Mn2Au4Ag3 (C2/m) by HISS -> magnetic moment 1.04 μB per atom
Sr$_2$MnNbO$_6$ (Fm-3m), initially in the Fm-3m phase by AM05 -> magnetic moment 0.36 μB per atom
UPt2Al3 (P6/mmm) by PBEsol+SOC (remark: not the ground state) -> magnetic moment 0.21 μB per atom
Mn$_3$P$_4$ (Immm) by PBEsol -> magnetic moment 0.56 μB per atom
BaVF$_6$ (R-3) by LDA+U -> magnetic moment 0.12 μB per atom
Mn$_2$FeCoNi$_2$ (P3m1) by SOGGA -> magnetic moment 2.08 μB per atom
ordered Hf$_{0.5}$Ti$_{0.5}$Br$_3$ (Fm-3m) by TPSS (remark: not the ground state) -> magnetic moment 0.25 μB per atom
PtFe2Ni5 (Cmmm) by r²SCAN-L -> magnetic moment 1.16 μB per atom